Calculated properties

## Sr3W2O9 (space group C2/c)
py-sc-fermi, on r2SCAN's energies with HSE06's band edges results
remark: or more
log₁₀ ND (dissolved donors, cm⁻³): 20.9